Formula  Symmetry  Case  Theory  Remark  Result
ZnInGaO4  R3m, #160  platinum-for-zinc substitution, ordered structure, charge state +2, 2 unpaired electrons, free-carrier scattering neglected, defect concentration 1 × 10²⁰ cm⁻³  HSE06 (partly with r²SCAN force constants) + T-matrix and Boltzmann transport  the same calculation in r2SCAN missed its lab check on dopants that give free carriers; the defect's scattering is probably a little low; leaves out scattering by the defect's spin or reorientation; the real, disordered material conducts heat much less well  avg. phonon-defect scattering rate (ΔIFC only, f = 0.5 THz) 0.083 ns⁻¹; avg. phonon-defect scattering rate (ΔIFC only, f = 1 THz) 1.8 ns⁻¹; avg. phonon-defect scattering rate (ΔIFC only, f = 1.5 THz) 24 ns⁻¹
alpha-Ga2O3  R-3c  Ni on Ga's site, charge -1, 2 unpaired electrons, no free-carrier scattering, 1e20 defects/cm³  HSE06 (partly with r²SCAN force constants) + T-matrix and Boltzmann transport  the same calculation in r2SCAN missed its lab check on dopants that give free carriers; the defect's scattering is probably a little low; leaves out scattering by the defect's spin or reorientation  avg. phonon-defect scattering rate (ΔIFC only, f = 1.5 THz) 0.083 ns⁻¹; avg. phonon-defect scattering rate (ΔIFC only, f = 2 THz) 0.33 ns⁻¹; avg. phonon-defect scattering rate (ΔIFC only, f = 3 THz) 2.7 ns⁻¹; avg. phonon-defect scattering rate (ΔIFC only, f = 4 THz) 15 ns⁻¹; avg. phonon-defect scattering rate (ΔIFC only, f = 6 THz) 12 ns⁻¹; avg. phonon-defect scattering rate (ΔIFC only, f = 8 THz) 24 ns⁻¹